r²SCAN gives SrAg2ZnF8 in P-1 (remark: without LO-TO splitting) an ω<sub>max</sub>(Γ) of 476 cm⁻¹.
r²SCAN gives strontium orthogermanate in Fddd (at T = 300 K) a phonon frequency below which 50% of the heat is carried of 57 cm⁻¹ and a phonon frequency below which 90% of the heat is carried of 128 cm⁻¹.
r²SCAN predicts that Ca<sub>2</sub>BiH in P4/nmm (at T = 300 K) has a grain-interior phonon thermal conductivity parallel to a at 100 nm grain size of 2.8 W/m-K, a single-grain lattice thermal conductivity κ<sub>l</sub> (b axis, 100 nm grain) of 2.8 W/m-K and a lattice thermal conductivity κ<sub>L</sub> of an individual 100 nm crystallite along the c axis of 1.7 W/m-K.
HSE06+SOC predicts that holes in Ba<sub>3</sub>MgSi<sub>2</sub>O<sub>8</sub> in P-3 has a 900 K Seebeck coefficient when doped to 1e+18 carriers per cubic centimeter of 834 μV K⁻¹, a 900 K Seebeck coefficient when doped to 1e+19 carriers per cubic centimeter of 636 μV K⁻¹, a 900 K Seebeck coefficient when doped to 1e+20 carriers per cubic centimeter of 437 μV K⁻¹ and a 900 K Seebeck coefficient when doped to 1e+21 carriers per cubic centimeter of 242 μV K⁻¹.
r²SCAN gives barium borophosphate in P3<sub>1</sub>21 a computed direct band gap of 6.40 eV.
r²SCAN gives B20 PtAl in P2<sub>1</sub>3 an average phonon frequency of the Pt atoms of 108 cm⁻¹ and an average phonon frequency of the Al atoms of 292 cm⁻¹.
r2SCAN+SOC gives Au<sub>2</sub>P<sub>3</sub> in C2/m (remark: The undoped crystal's own electrons and holes change the coefficient by 10 μV/K or more up to 10²⁰ per cm³ at 300 K, up to 10²⁰ at 600 K and up to 10²⁰ at 900 K, and the second set's often at heavier doping and lower temperature too. Those values hang on the overlap, and on giving electrons and holes the same relaxation time. r2SCAN can close a real gap. HSE06 gives these bands no gap) an undoped Seebeck coefficient along the third-best conducting direction at 300 K of 3 μV K⁻¹, an undoped Seebeck coefficient along the third-best conducting direction at 600 K of -21 μV K⁻¹ and an undoped Seebeck coefficient along the third-best conducting direction at 900 K of -56 μV K⁻¹.
r²SCAN predicts that Ba<sub>2</sub>Zn<sub>2</sub>O<sub>2</sub>TeSe in P3m1 (at T = 300 K) has a phonon frequency below which 50% of the heat is carried of 46 cm⁻¹ and a phonon frequency below which 90% of the heat is carried of 116 cm⁻¹.
r²SCAN predicts that titanium mononitride (at T = 300 K) has a third-order force as a percentage of the second-order force for classical thermal displacements of 13, a percentage contribution of four-phonon processes to the scattering of heat-carrying phonons of 21 and a percentage contribution of tunneling to thermal conductivity of 0.00.
r²SCAN gives La<sub>4</sub>MnOS<sub>6</sub> in P6<sub>3</sub>mc (at T = 300 K) a lattice contribution to the thermal conductivity parallel to a of 0.52 W/m-K, a κ<sub>lat</sub> (b axis) of 0.52 W/m-K and a κ<sub>L</sub>,c of 0.73 W/m-K.
HSE06+SOC gives holes in strontium ye'elimite (Sr<sub>4</sub>Al<sub>6</sub>O<sub>12</sub>(SO<sub>4</sub>)) in I-43m a 300 K Seebeck coefficient when doped to 1e+18 carriers per cubic centimeter of 574 μV K⁻¹, a 300 K Seebeck coefficient when doped to 1e+19 carriers per cubic centimeter of 377 μV K⁻¹, a 300 K Seebeck coefficient when doped to 1e+20 carriers per cubic centimeter of 190 μV K⁻¹ and a 300 K Seebeck coefficient when doped to 1e+21 carriers per cubic centimeter of 60 μV K⁻¹.
r²SCAN gives Ba<sub>2</sub>Cu<sub>2</sub>GaF<sub>12</sub> in P-1 a Ba RMS displacement per axis at 0 K of 0.040 Å, a Cu RMS displacement per axis at 0 K of 0.040 Å, a Ga RMS displacement per axis at 0 K of 0.038 Å and a F RMS displacement per axis at 0 K of 0.064 Å.
r2SCAN+rVV10 gives KGeH in P2<sub>1</sub>/m a highest phonon frequency ω<sub>max</sub> of 1805 cm⁻¹, a highest Γ-point LO phonon wavenumber of 1796 cm⁻¹, a first moment of the normalized phonon density of states of 432 cm⁻¹, a Debye characteristic temperature from the first moment of the phonon spectrum of 828 K, a largest gap in the vibrational density of states (VDOS) of 906 cm⁻¹ and a vibrational energy at 0 K of 80.3 meV/atom.
r2SCAN+SOC predicts that electron transport in disodium disulfate in P-1 has a 600 K Seebeck coefficient when doped to 1e+18 carriers per cubic centimeter of -512 μV K⁻¹, a 600 K Seebeck coefficient when doped to 1e+19 carriers per cubic centimeter of -316 μV K⁻¹ and a 600 K Seebeck coefficient when doped to 1e+20 carriers per cubic centimeter of -138 μV K⁻¹.
r2SCAN+SOC gives electron transport in antifluorite rubidium telluride in Fm-3m a 900 K Seebeck coefficient when doped to 1e+18 carriers per cubic centimeter of -490 μV K⁻¹, a 900 K Seebeck coefficient when doped to 1e+19 carriers per cubic centimeter of -295 μV K⁻¹ and a 900 K Seebeck coefficient when doped to 1e+20 carriers per cubic centimeter of -123 μV K⁻¹.
r²SCAN predicts that yttrium aluminium monoclinic (Y<sub>4</sub>Al<sub>2</sub>O<sub>9</sub>) (at T = 600 K) has a third-order force as a percentage of the second-order force for classical thermal displacements of 20, a percentage contribution of four-phonon processes to the scattering of heat-carrying phonons of 24 and a percentage contribution of tunneling to thermal conductivity of 57.